alpha-quartz SiO2 (P3_221, #154), vacancy on the O sublattice adjacent to C substituting for Si (VO–CSi), charge -2, atom: O with 1 C at 1.45 Å and 1 Si at 1.61 Å, 1.3 Å from the defect by DFT (r2SCAN) -> ground-state q_Bader(O) -1.38 e, defect-induced change in the Bader charge on oxygen 0.24 e
hydroxyl-terminated α-Al2O3(0001) at a bridging OH coverage of 15.3 nm⁻², surface O atom (bonded to 2 H and 2 Al; donating an H bond to Br, donating 2 H bonds to O; level with the adsorbate-free surface's top heavy atom) beside reacted HBr (split into Br (with no bond to the surface) and H (on O)), coverage 0.73 per nm² by r2SCAN on r2SCAN+rVV10 geometries (remark: other products may be lower) -> ground-state partial charge on O from Bader analysis -1.48 e, net Bader charge of the core-ionized oxygen atom, core-hole charge included -0.94 e
hydroxyl-covered monoclinic HfO2(-111) with OH densities of 2.3 nm⁻² (terminal) and 2.3 nm⁻² (bridging), surface O atom (bonded to 3 Hf, and to O of the adsorbate; 1.3 Å below the adsorbate-free surface's top heavy atom) beside adsorbed atomic O, coverage 0.76 per nm² by r2SCAN on r2SCAN+rVV10 geometries -> ground-state partial charge on O from Bader analysis -0.79 e
2×1-reconstructed Si(100) slab with both atoms of every dimer singly Cl-terminated, O atom (in C4H8O; bonded to C, and to Si of the surface) of reacted butanal (inserted into a surface Si-Si bond), coverage 0.85 per nm² by r2SCAN on r2SCAN+rVV10 geometries (remark: other products may be lower) -> ground-state partial charge on O from Bader analysis -1.38 e, net Bader charge of the core-ionized oxygen atom, core-hole charge included -0.82 e, number of electrons gained by the adsorbate on core-hole formation from Bader analysis, which overestimates the charge transfer 0.32